Relaxed structures from a DFT study of atomic O adsorbed on Rh(211) precovered with 5.6 O per nm²

They can include metastable forms and reference structures, such as a clean host or a free molecule. Learned potentials proposed many of the starting structures, and made any amorphous part.

A slab (O10Rh120), relaxed in rev-vdW-DF2 with the first 60 atoms held:
130
Lattice="13.4753 0 0 -2.6951 13.2031 0 0 0 22.5" pbc="T T F"
Rh 6.738 0 6
Rh -0.27 1.32 6
Rh 6.199 2.641 6
Rh -0.808 3.961 6
Rh 5.66 5.281 6
Rh -1.347 6.601 6
Rh 5.121 7.922 6
Rh -1.887 9.242 6
Rh 4.582 10.562 6
Rh -2.426 11.883 6
Rh 2.156 0.44 6.778
Rh 8.624 1.76 6.778
Rh 1.617 3.081 6.778
Rh 8.085 4.401 6.778
Rh 1.078 5.721 6.778
Rh 7.546 7.042 6.778
Rh 0.539 8.362 6.778
Rh 7.007 9.682 6.778
Rh 0 11.002 6.778
Rh 6.468 12.323 6.778
Rh 11.05 0.88 7.556
Rh 4.043 2.2 7.556
Rh 10.511 3.521 7.556
Rh 3.504 4.841 7.556
Rh 9.972 6.161 7.556
Rh 2.965 7.482 7.556
Rh 9.433 8.802 7.556
Rh 2.426 10.122 7.556
Rh 8.894 11.443 7.556
Rh 1.887 12.763 7.556
Rh 0 0 8.334
Rh 6.468 1.32 8.334
Rh -0.539 2.641 8.334
Rh 5.929 3.961 8.334
Rh -1.078 5.281 8.334
Rh 5.39 6.601 8.334
Rh -1.617 7.922 8.334
Rh 4.851 9.242 8.334
Rh -2.156 10.562 8.334
Rh 4.312 11.883 8.334
Rh 8.894 0.44 9.112
Rh 1.887 1.76 9.112
Rh 8.355 3.081 9.112
Rh 1.347 4.401 9.112
Rh 7.816 5.721 9.112
Rh 0.808 7.042 9.112
Rh 7.277 8.362 9.112
Rh 0.27 9.682 9.112
Rh 6.738 11.002 9.112
Rh -0.269 12.323 9.112
Rh 4.312 0.88 9.89
Rh 10.78 2.2 9.89
Rh 3.773 3.521 9.89
Rh 10.241 4.841 9.89
Rh 3.234 6.161 9.89
Rh 9.702 7.482 9.89
Rh 2.695 8.802 9.89
Rh 9.163 10.122 9.89
Rh 2.156 11.443 9.89
Rh 8.624 12.763 9.89
Rh 6.718 0.019 10.635
Rh 12.648 3.94 10.637
Rh 5.633 5.296 10.638
Rh 11.58 9.216 10.635
Rh 4.557 10.573 10.635
Rh 11.033 11.867 10.635
Rh 13.191 1.286 10.663
Rh 6.17 2.661 10.678
Rh 12.112 6.571 10.675
Rh 5.097 7.949 10.663
Rh 2.123 0.414 11.439
Rh 8.6 1.774 11.406
Rh 1.599 3.058 11.399
Rh 8.038 4.412 11.413
Rh 1.042 5.7 11.414
Rh 7.528 7.055 11.423
Rh 0.526 8.336 11.403
Rh 6.977 9.694 11.413
Rh -0.008 10.984 11.395
Rh 6.446 12.337 11.395
Rh 11.05 0.891 12.158
Rh 4.04 2.181 12.161
Rh 10.486 3.52 12.182
Rh 3.495 4.835 12.178
Rh 9.968 6.182 12.158
Rh 2.963 7.468 12.159
Rh 9.457 8.811 12.17
Rh 2.419 10.108 12.184
Rh 8.883 11.446 12.176
Rh 1.908 12.761 12.166
Rh -2.098 10.482 12.947
Rh 4.333 11.98 12.947
Rh 6.438 1.372 13.038
Rh -0.494 2.56 12.962
Rh 5.402 6.704 12.96
Rh 11.866 7.878 13.04
Rh 5.911 4.059 13.095
Rh 12.399 5.186 13.073
Rh 4.846 9.337 13.098
Rh -2.665 13.101 13.101
Rh 8.815 0.505 13.735
Rh 1.84 1.707 13.745
Rh 8.293 3.114 13.678
Rh 1.348 4.344 13.669
Rh 7.792 5.766 13.732
Rh 0.755 6.965 13.738
Rh 7.221 8.447 13.744
Rh 0.25 9.604 13.673
Rh 6.728 11.079 13.674
Rh -0.243 12.211 13.731
Rh 4.333 0.803 14.516
Rh 9.697 7.57 14.516
Rh 10.839 2.368 14.57
Rh 3.749 3.406 14.588
Rh 10.189 4.938 14.588
Rh 3.364 6.037 14.577
Rh 2.67 8.668 14.585
Rh 9.305 10.319 14.581
Rh 2.363 11.314 14.579
Rh 8.552 12.885 14.59
O 11.892 4.036 14.795
O 4.969 4.892 14.801
O 3.928 10.122 14.819
O 10.269 12.032 14.822
O 8.348 8.815 15.326
O 0.912 12.328 15.34
O 9.882 0.838 15.355
O 2.876 1.901 15.413
O 8.808 5.984 15.42
O 1.879 7.067 15.353

A slab (O10Rh120), relaxed in rev-vdW-DF2 with the first 60 atoms held:
130
Lattice="13.4753 0 0 -2.6951 13.2031 0 0 0 22.5" pbc="T T F"
Rh 6.738 0 6
Rh -0.27 1.32 6
Rh 6.199 2.641 6
Rh -0.808 3.961 6
Rh 5.66 5.281 6
Rh -1.347 6.601 6
Rh 5.121 7.922 6
Rh -1.887 9.242 6
Rh 4.582 10.562 6
Rh -2.426 11.883 6
Rh 2.156 0.44 6.778
Rh 8.624 1.76 6.778
Rh 1.617 3.081 6.778
Rh 8.085 4.401 6.778
Rh 1.078 5.721 6.778
Rh 7.546 7.042 6.778
Rh 0.539 8.362 6.778
Rh 7.007 9.682 6.778
Rh 0 11.002 6.778
Rh 6.468 12.323 6.778
Rh 11.05 0.88 7.556
Rh 4.043 2.2 7.556
Rh 10.511 3.521 7.556
Rh 3.504 4.841 7.556
Rh 9.972 6.161 7.556
Rh 2.965 7.482 7.556
Rh 9.433 8.802 7.556
Rh 2.426 10.122 7.556
Rh 8.894 11.443 7.556
Rh 1.887 12.763 7.556
Rh 0 0 8.334
Rh 6.468 1.32 8.334
Rh -0.539 2.641 8.334
Rh 5.929 3.961 8.334
Rh -1.078 5.281 8.334
Rh 5.39 6.601 8.334
Rh -1.617 7.922 8.334
Rh 4.851 9.242 8.334
Rh -2.156 10.562 8.334
Rh 4.312 11.883 8.334
Rh 8.894 0.44 9.112
Rh 1.887 1.76 9.112
Rh 8.355 3.081 9.112
Rh 1.347 4.401 9.112
Rh 7.816 5.721 9.112
Rh 0.808 7.042 9.112
Rh 7.277 8.362 9.112
Rh 0.27 9.682 9.112
Rh 6.738 11.002 9.112
Rh -0.269 12.323 9.112
Rh 4.312 0.88 9.89
Rh 10.78 2.2 9.89
Rh 3.773 3.521 9.89
Rh 10.241 4.841 9.89
Rh 3.234 6.161 9.89
Rh 9.702 7.482 9.89
Rh 2.695 8.802 9.89
Rh 9.163 10.122 9.89
Rh 2.156 11.443 9.89
Rh 8.624 12.763 9.89
Rh 6.724 0.02 10.639
Rh 13.186 1.299 10.637
Rh 5.634 5.292 10.634
Rh 12.111 6.585 10.639
Rh 4.563 10.573 10.637
Rh 11.047 11.858 10.631
Rh 6.178 2.667 10.681
Rh 12.653 3.926 10.657
Rh 5.09 7.954 10.665
Rh 11.568 9.209 10.68
Rh 2.147 0.422 11.418
Rh 8.606 1.783 11.409
Rh 1.579 3.051 11.412
Rh 8.038 4.419 11.449
Rh 1.067 5.705 11.398
Rh 7.514 7.055 11.38
Rh 0.503 8.334 11.417
Rh 6.965 9.697 11.448
Rh -0.005 10.979 11.4
Rh 6.454 12.333 11.405
Rh 2.965 7.48 12.148
Rh 8.917 11.451 12.144
Rh 11.037 0.887 12.189
Rh 4.049 2.179 12.16
Rh 10.505 3.54 12.17
Rh 3.484 4.827 12.179
Rh 9.966 6.162 12.165
Rh 9.414 8.825 12.185
Rh 2.404 10.116 12.184
Rh 1.914 12.764 12.173
Rh -1.026 5.195 12.943
Rh 5.357 6.679 12.929
Rh -2.644 13.109 12.944
Rh 6.461 1.364 13.047
Rh -2.131 10.5 13.035
Rh 4.342 11.981 12.955
Rh -0.509 2.539 13.112
Rh 5.897 4.063 13.088
Rh -1.596 7.818 13.124
Rh 4.828 9.35 13.098
Rh 8.844 0.501 13.681
Rh 1.878 1.7 13.73
Rh 8.274 3.149 13.739
Rh 1.322 4.337 13.672
Rh 7.776 5.796 13.729
Rh 0.826 6.952 13.726
Rh 7.21 8.409 13.729
Rh 0.243 9.613 13.685
Rh 6.756 11.088 13.739
Rh -0.308 12.217 13.738
Rh 4.334 0.797 14.515
Rh 9.202 10.183 14.46
Rh 10.698 2.313 14.592
Rh 3.752 3.41 14.594
Rh 10.418 5.042 14.601
Rh 3.35 6.033 14.576
Rh 9.553 7.591 14.567
Rh 2.667 8.673 14.601
Rh 2.353 11.315 14.574
Rh 8.743 12.945 14.587
O 12.408 1.45 14.832
O 4.969 4.902 14.798
O 11.31 6.812 14.83
O 3.919 10.127 14.82
O 7.728 7.187 15.2
O 9.378 3.524 15.326
O 0.882 12.321 15.316
O 2.893 1.902 15.421
O 1.895 7.072 15.386
O 7.918 11.358 15.357

A slab (O10Rh120), relaxed in rev-vdW-DF2 with the first 60 atoms held:
130
Lattice="13.4753 0 0 -2.6951 13.2031 0 0 0 22.5" pbc="T T F"
Rh 6.738 0 6
Rh -0.27 1.32 6
Rh 6.199 2.641 6
Rh -0.808 3.961 6
Rh 5.66 5.281 6
Rh -1.347 6.601 6
Rh 5.121 7.922 6
Rh -1.887 9.242 6
Rh 4.582 10.562 6
Rh -2.426 11.883 6
Rh 2.156 0.44 6.778
Rh 8.624 1.76 6.778
Rh 1.617 3.081 6.778
Rh 8.085 4.401 6.778
Rh 1.078 5.721 6.778
Rh 7.546 7.042 6.778
Rh 0.539 8.362 6.778
Rh 7.007 9.682 6.778
Rh 0 11.002 6.778
Rh 6.468 12.323 6.778
Rh 11.05 0.88 7.556
Rh 4.043 2.2 7.556
Rh 10.511 3.521 7.556
Rh 3.504 4.841 7.556
Rh 9.972 6.161 7.556
Rh 2.965 7.482 7.556
Rh 9.433 8.802 7.556
Rh 2.426 10.122 7.556
Rh 8.894 11.443 7.556
Rh 1.887 12.763 7.556
Rh 0 0 8.334
Rh 6.468 1.32 8.334
Rh -0.539 2.641 8.334
Rh 5.929 3.961 8.334
Rh -1.078 5.281 8.334
Rh 5.39 6.601 8.334
Rh -1.617 7.922 8.334
Rh 4.851 9.242 8.334
Rh -2.156 10.562 8.334
Rh 4.312 11.883 8.334
Rh 8.894 0.44 9.112
Rh 1.887 1.76 9.112
Rh 8.355 3.081 9.112
Rh 1.347 4.401 9.112
Rh 7.816 5.721 9.112
Rh 0.808 7.042 9.112
Rh 7.277 8.362 9.112
Rh 0.27 9.682 9.112
Rh 6.738 11.002 9.112
Rh -0.269 12.323 9.112
Rh 4.312 0.88 9.89
Rh 10.78 2.2 9.89
Rh 3.773 3.521 9.89
Rh 10.241 4.841 9.89
Rh 3.234 6.161 9.89
Rh 9.702 7.482 9.89
Rh 2.695 8.802 9.89
Rh 9.163 10.122 9.89
Rh 2.156 11.443 9.89
Rh 8.624 12.763 9.89
Rh 6.724 0.002 10.634
Rh 13.196 1.318 10.636
Rh 6.189 2.633 10.634
Rh 12.654 3.953 10.633
Rh 5.636 5.283 10.635
Rh 12.1 6.604 10.633
Rh 4.557 10.553 10.637
Rh 11.029 11.876 10.636
Rh 5.087 7.917 10.708
Rh 11.554 9.239 10.712
Rh 2.15 0.434 11.419
Rh 8.623 1.76 11.423
Rh 1.609 3.076 11.398
Rh 8.071 4.398 11.392
Rh 1.051 5.721 11.392
Rh 7.493 7.036 11.414
Rh 0.484 8.354 11.417
Rh 6.96 9.67 11.415
Rh -0.039 10.996 11.419
Rh 6.455 12.319 11.392
Rh 2.945 7.48 12.149
Rh 11.075 0.882 12.173
Rh 4.066 2.197 12.171
Rh 10.529 3.515 12.168
Rh 3.486 4.831 12.184
Rh 9.959 6.162 12.183
Rh 9.404 8.8 12.156
Rh 2.398 10.124 12.187
Rh 8.888 11.44 12.183
Rh 1.91 12.774 12.163
Rh 0.045 0.054 12.947
Rh 5.974 3.918 12.94
Rh -1.058 5.236 12.927
Rh 4.34 11.942 12.943
Rh 6.489 1.324 13.029
Rh -0.529 2.64 13.028
Rh 5.368 6.54 13.094
Rh 11.83 7.881 13.104
Rh 4.804 9.292 13.098
Rh -2.165 10.618 13.12
Rh 8.865 0.412 13.74
Rh 1.846 1.793 13.744
Rh 8.313 3.094 13.74
Rh 1.297 4.39 13.665
Rh 7.797 5.704 13.666
Rh 0.765 7.018 13.705
Rh 7.183 8.346 13.725
Rh 0.221 9.667 13.684
Rh 6.719 11.015 13.666
Rh -0.235 12.307 13.741
Rh 4.381 0.898 14.497
Rh 10.842 2.214 14.49
Rh 3.917 3.64 14.564
Rh 10.38 4.958 14.57
Rh 3.123 6.171 14.61
Rh 9.57 7.489 14.607
Rh 2.587 8.75 14.603
Rh 9.055 10.068 14.602
Rh 2.337 11.388 14.566
Rh 8.812 12.71 14.569
O 4.87 5.373 14.812
O 11.316 6.7 14.812
O 3.889 10.161 14.815
O 10.358 11.475 14.817
O 10.062 0.555 15.315
O 3.004 2.113 15.319
O 9.466 3.425 15.318
O 0.923 12.451 15.348
O 1.691 7.217 15.436
O 8.135 8.543 15.429

A slab (O10Rh120), relaxed in rev-vdW-DF2 with the first 60 atoms held:
130
Lattice="13.4753 0 0 -2.6951 13.2031 0 0 0 22.5" pbc="T T F"
Rh 6.738 0 6
Rh -0.27 1.32 6
Rh 6.199 2.641 6
Rh -0.808 3.961 6
Rh 5.66 5.281 6
Rh -1.347 6.601 6
Rh 5.121 7.922 6
Rh -1.887 9.242 6
Rh 4.582 10.562 6
Rh -2.426 11.883 6
Rh 2.156 0.44 6.778
Rh 8.624 1.76 6.778
Rh 1.617 3.081 6.778
Rh 8.085 4.401 6.778
Rh 1.078 5.721 6.778
Rh 7.546 7.042 6.778
Rh 0.539 8.362 6.778
Rh 7.007 9.682 6.778
Rh 0 11.002 6.778
Rh 6.468 12.323 6.778
Rh 11.05 0.88 7.556
Rh 4.043 2.2 7.556
Rh 10.511 3.521 7.556
Rh 3.504 4.841 7.556
Rh 9.972 6.161 7.556
Rh 2.965 7.482 7.556
Rh 9.433 8.802 7.556
Rh 2.426 10.122 7.556
Rh 8.894 11.443 7.556
Rh 1.887 12.763 7.556
Rh 0 0 8.334
Rh 6.468 1.32 8.334
Rh -0.539 2.641 8.334
Rh 5.929 3.961 8.334
Rh -1.078 5.281 8.334
Rh 5.39 6.601 8.334
Rh -1.617 7.922 8.334
Rh 4.851 9.242 8.334
Rh -2.156 10.562 8.334
Rh 4.312 11.883 8.334
Rh 8.894 0.44 9.112
Rh 1.887 1.76 9.112
Rh 8.355 3.081 9.112
Rh 1.347 4.401 9.112
Rh 7.816 5.721 9.112
Rh 0.808 7.042 9.112
Rh 7.277 8.362 9.112
Rh 0.27 9.682 9.112
Rh 6.738 11.002 9.112
Rh -0.269 12.323 9.112
Rh 4.312 0.88 9.89
Rh 10.78 2.2 9.89
Rh 3.773 3.521 9.89
Rh 10.241 4.841 9.89
Rh 3.234 6.161 9.89
Rh 9.702 7.482 9.89
Rh 2.695 8.802 9.89
Rh 9.163 10.122 9.89
Rh 2.156 11.443 9.89
Rh 8.624 12.763 9.89
Rh 13.185 1.325 10.635
Rh 6.185 2.629 10.633
Rh 5.637 5.277 10.635
Rh 12.101 6.604 10.633
Rh 11.569 9.258 10.637
Rh 4.563 10.545 10.634
Rh 4.029 13.197 10.637
Rh 12.641 3.98 10.665
Rh 5.096 7.914 10.708
Rh 11.025 11.902 10.679
Rh 2.123 0.443 11.442
Rh 8.612 1.752 11.399
Rh 1.599 3.082 11.401
Rh 8.07 4.39 11.395
Rh 1.034 5.725 11.41
Rh 7.509 7.029 11.416
Rh 0.511 8.362 11.393
Rh 6.973 9.664 11.445
Rh -0.019 11.012 11.402
Rh 6.451 12.305 11.395
Rh 2.95 7.475 12.148
Rh 11.045 0.867 12.184
Rh 4.065 2.199 12.162
Rh 10.515 3.502 12.158
Rh 3.496 4.837 12.188
Rh 9.964 6.149 12.178
Rh 9.443 8.802 12.171
Rh 2.415 10.116 12.188
Rh 8.9 11.422 12.161
Rh 1.896 12.763 12.17
Rh 5.981 3.905 12.938
Rh -1.621 7.995 12.935
Rh 4.336 11.909 12.939
Rh 6.468 1.29 13.017
Rh -0.513 2.706 12.963
Rh 11.311 10.59 13.047
Rh 0.007 0.071 13.088
Rh 12.372 5.334 13.091
Rh 5.4 6.536 13.108
Rh 4.832 9.248 13.103
Rh 8.856 0.413 13.667
Rh 1.905 1.836 13.741
Rh 8.303 3.012 13.73
Rh 1.308 4.424 13.673
Rh 7.826 5.667 13.675
Rh 0.763 7.07 13.704
Rh 0.214 9.691 13.668
Rh 6.713 11.001 13.729
Rh 7.238 8.282 13.751
Rh -0.31 12.296 13.755
Rh 4.372 0.891 14.494
Rh 9.185 10.044 14.512
Rh 10.904 2.08 14.57
Rh 3.923 3.651 14.571
Rh 10.216 4.707 14.592
Rh 3.127 6.18 14.601
Rh 9.888 7.358 14.58
Rh 2.601 8.762 14.611
Rh 2.317 11.394 14.563
Rh 8.621 12.667 14.588
O 12.528 0.96 14.793
O 4.876 5.388 14.818
O 11.457 6.17 14.812
O 3.885 10.188 14.807
O 3.035 2.124 15.349
O 8.423 8.375 15.325
O 0.882 12.444 15.326
O 9.418 3.105 15.353
O 1.698 7.234 15.434
O 7.75 11.165 15.409

A slab (O11Rh120), relaxed in rev-vdW-DF2 with the first 60 atoms held:
131
Lattice="13.4753 0 0 -2.6951 13.2031 0 0 0 22.5" pbc="T T F"
Rh 6.738 0 6
Rh -0.27 1.32 6
Rh 6.199 2.641 6
Rh -0.808 3.961 6
Rh 5.66 5.281 6
Rh -1.347 6.601 6
Rh 5.121 7.922 6
Rh -1.887 9.242 6
Rh 4.582 10.562 6
Rh -2.426 11.883 6
Rh 2.156 0.44 6.778
Rh 8.624 1.76 6.778
Rh 1.617 3.081 6.778
Rh 8.085 4.401 6.778
Rh 1.078 5.721 6.778
Rh 7.546 7.042 6.778
Rh 0.539 8.362 6.778
Rh 7.007 9.682 6.778
Rh 0 11.002 6.778
Rh 6.468 12.323 6.778
Rh 11.05 0.88 7.556
Rh 4.043 2.2 7.556
Rh 10.511 3.521 7.556
Rh 3.504 4.841 7.556
Rh 9.972 6.161 7.556
Rh 2.965 7.482 7.556
Rh 9.433 8.802 7.556
Rh 2.426 10.122 7.556
Rh 8.894 11.443 7.556
Rh 1.887 12.763 7.556
Rh 0 0 8.334
Rh 6.468 1.32 8.334
Rh -0.539 2.641 8.334
Rh 5.929 3.961 8.334
Rh -1.078 5.281 8.334
Rh 5.39 6.601 8.334
Rh -1.617 7.922 8.334
Rh 4.851 9.242 8.334
Rh -2.156 10.562 8.334
Rh 4.312 11.883 8.334
Rh 8.894 0.44 9.112
Rh 1.887 1.76 9.112
Rh 8.355 3.081 9.112
Rh 1.347 4.401 9.112
Rh 7.816 5.721 9.112
Rh 0.808 7.042 9.112
Rh 7.277 8.362 9.112
Rh 0.27 9.682 9.112
Rh 6.738 11.002 9.112
Rh -0.269 12.323 9.112
Rh 4.312 0.88 9.89
Rh 10.78 2.2 9.89
Rh 3.773 3.521 9.89
Rh 10.241 4.841 9.89
Rh 3.234 6.161 9.89
Rh 9.702 7.482 9.89
Rh 2.695 8.802 9.89
Rh 9.163 10.122 9.89
Rh 2.156 11.443 9.89
Rh 8.624 12.763 9.89
Rh 6.718 0.012 10.638
Rh 6.182 2.665 10.634
Rh 12.649 3.93 10.641
Rh 5.095 7.935 10.637
Rh 11.576 9.213 10.629
Rh 13.196 1.278 10.666
Rh 5.637 5.314 10.68
Rh 12.117 6.56 10.654
Rh 4.554 10.596 10.664
Rh 11.031 11.843 10.675
Rh 2.129 0.407 11.422
Rh 8.605 1.777 11.401
Rh 1.607 3.055 11.426
Rh 8.063 4.428 11.405
Rh 1.04 5.686 11.411
Rh 0.533 8.34 11.4
Rh 6.978 9.7 11.386
Rh -0.02 10.973 11.405
Rh 6.428 12.333 11.442
Rh 7.5 7.072 11.45
Rh 11.049 0.894 12.149
Rh 2.437 10.12 12.147
Rh 4.061 2.204 12.167
Rh 10.497 3.536 12.187
Rh 3.509 4.823 12.159
Rh 9.965 6.181 12.164
Rh 2.951 7.471 12.18
Rh 9.433 8.806 12.157
Rh 8.865 11.462 12.16
Rh 1.876 12.757 12.18
Rh 6.471 1.434 12.941
Rh -1.553 7.814 12.942
Rh 4.84 9.335 12.941
Rh -0.49 2.532 12.966
Rh 5.919 4.021 13.045
Rh -2.078 10.402 13.042
Rh -1.044 5.169 13.11
Rh 5.361 6.717 13.082
Rh 4.299 11.996 13.098
Rh -2.664 13.069 13.129
Rh 8.87 0.539 13.717
Rh 1.865 1.646 13.75
Rh 8.291 3.159 13.676
Rh 1.343 4.332 13.736
Rh 7.731 5.806 13.733
Rh 0.795 6.964 13.675
Rh 7.301 8.484 13.745
Rh 0.317 9.579 13.731
Rh -0.241 12.233 13.689
Rh 6.69 11.088 13.751
Rh 3.802 3.433 14.516
Rh 4.517 0.748 14.58
Rh 10.826 2.446 14.595
Rh 10.154 5.008 14.59
Rh 3.223 6.047 14.593
Rh 9.872 7.712 14.609
Rh 2.83 8.667 14.576
Rh 9.109 10.355 14.61
Rh 2.153 11.303 14.606
Rh 8.564 13.014 14.632
O 11.855 4.112 14.827
O 4.448 7.533 14.795
O 10.837 9.398 14.781
O 3.393 12.767 14.821
O 10.229 12.147 14.877
O 7.273 9.867 15.196
O 3.05 1.756 15.327
O 8.818 6.202 15.323
O 9.854 0.926 15.384
O 2.363 4.54 15.422
O 1.381 9.704 15.396

A slab (O11Rh120), relaxed in rev-vdW-DF2 with the first 60 atoms held:
131
Lattice="13.4753 0 0 -2.6951 13.2031 0 0 0 22.5" pbc="T T F"
Rh 6.738 0 6
Rh -0.27 1.32 6
Rh 6.199 2.641 6
Rh -0.808 3.961 6
Rh 5.66 5.281 6
Rh -1.347 6.601 6
Rh 5.121 7.922 6
Rh -1.887 9.242 6
Rh 4.582 10.562 6
Rh -2.426 11.883 6
Rh 2.156 0.44 6.778
Rh 8.624 1.76 6.778
Rh 1.617 3.081 6.778
Rh 8.085 4.401 6.778
Rh 1.078 5.721 6.778
Rh 7.546 7.042 6.778
Rh 0.539 8.362 6.778
Rh 7.007 9.682 6.778
Rh 0 11.002 6.778
Rh 6.468 12.323 6.778
Rh 11.05 0.88 7.556
Rh 4.043 2.2 7.556
Rh 10.511 3.521 7.556
Rh 3.504 4.841 7.556
Rh 9.972 6.161 7.556
Rh 2.965 7.482 7.556
Rh 9.433 8.802 7.556
Rh 2.426 10.122 7.556
Rh 8.894 11.443 7.556
Rh 1.887 12.763 7.556
Rh 0 0 8.334
Rh 6.468 1.32 8.334
Rh -0.539 2.641 8.334
Rh 5.929 3.961 8.334
Rh -1.078 5.281 8.334
Rh 5.39 6.601 8.334
Rh -1.617 7.922 8.334
Rh 4.851 9.242 8.334
Rh -2.156 10.562 8.334
Rh 4.312 11.883 8.334
Rh 8.894 0.44 9.112
Rh 1.887 1.76 9.112
Rh 8.355 3.081 9.112
Rh 1.347 4.401 9.112
Rh 7.816 5.721 9.112
Rh 0.808 7.042 9.112
Rh 7.277 8.362 9.112
Rh 0.27 9.682 9.112
Rh 6.738 11.002 9.112
Rh -0.269 12.323 9.112
Rh 4.312 0.88 9.89
Rh 10.78 2.2 9.89
Rh 3.773 3.521 9.89
Rh 10.241 4.841 9.89
Rh 3.234 6.161 9.89
Rh 9.702 7.482 9.89
Rh 2.695 8.802 9.89
Rh 9.163 10.122 9.89
Rh 2.156 11.443 9.89
Rh 8.624 12.763 9.89
Rh 6.715 0.011 10.634
Rh 13.189 1.305 10.637
Rh 5.646 5.293 10.63
Rh 12.123 6.578 10.628
Rh 11.576 9.222 10.632
Rh 6.17 2.674 10.662
Rh 12.645 3.928 10.678
Rh 5.104 7.943 10.651
Rh 4.566 10.586 10.691
Rh 11.039 11.849 10.655
Rh 2.147 0.426 11.396
Rh 8.594 1.773 11.382
Rh 1.584 3.055 11.416
Rh 8.044 4.417 11.45
Rh 1.07 5.699 11.398
Rh 7.529 7.055 11.418
Rh 0.524 8.342 11.416
Rh 7.002 9.7 11.385
Rh -0.03 10.976 11.407
Rh 6.424 12.327 11.475
Rh 4.046 2.201 12.149
Rh 9.991 6.172 12.14
Rh 11.046 0.881 12.165
Rh 10.49 3.545 12.184
Rh 3.481 4.834 12.181
Rh 2.982 7.481 12.177
Rh 9.413 8.811 12.195
Rh 2.431 10.1 12.165
Rh 8.883 11.466 12.178
Rh 1.865 12.753 12.176
Rh 6.437 1.41 12.929
Rh 5.406 6.666 12.938
Rh -1.574 7.828 12.941
Rh -2.636 13.123 12.939
Rh -1.058 5.219 13.03
Rh -0.512 2.543 13.116
Rh 5.908 4.067 13.103
Rh 4.782 9.278 13.108
Rh -2.122 10.464 13.084
Rh 4.267 12.014 13.084
Rh 8.865 0.52 13.739
Rh 1.906 1.673 13.726
Rh 8.291 3.135 13.729
Rh 1.318 4.332 13.683
Rh 7.831 5.818 13.745
Rh 0.757 6.927 13.739
Rh 7.247 8.432 13.734
Rh 0.249 9.626 13.721
Rh -0.295 12.261 13.67
Rh 6.647 11.117 13.844
Rh 10.277 4.912 14.459
Rh 2.639 8.699 14.543
Rh 4.436 0.751 14.577
Rh 10.632 2.326 14.571
Rh 3.748 3.395 14.6
Rh 3.399 6.035 14.57
Rh 9.833 7.662 14.593
Rh 9.151 10.287 14.582
Rh 2.12 11.322 14.596
Rh 8.85 13.005 14.616
O 5.9 9.461 14.73
O 12.401 1.582 14.841
O 4.982 4.868 14.815
O 10.82 9.353 14.828
O 3.349 12.803 14.802
O 8.808 1.918 15.204
O 1.918 7.008 15.342
O 2.98 1.792 15.383
O 8.996 6.081 15.363
O 1.222 9.84 15.436
O 7.884 11.491 15.383
